Simulation summary

HfTi2Zn [P4/mmm] by r²SCAN → resistivity times mean free path along worst axis 25.0 ×10⁻¹⁶ Ω m²
monoclinic Ba$_2$PH [P2$_1$/c, No. 14] by r²SCAN+rVV10 → calculated band gap 1.41 eV
orthorhombic Ca$_3$SnH$_2$ [Cmcm, No. 63] by r²SCAN → mean Bader charge (Ca) 1.38 e, mean Bader charge (Sn) -2.55 e, mean Bader charge (H) -0.80 e
tetragonal Zn$_3$BeO$_4$ [I-42m, No. 121] by r²SCAN → elastic constant (C11) 217 GPa, elastic constant (C12) 142 GPa, elastic constant (C13) 143 GPa, elastic constant (C33) 206 GPa, elastic constant (C44) 88.7 GPa, elastic constant (C66) 89.7 GPa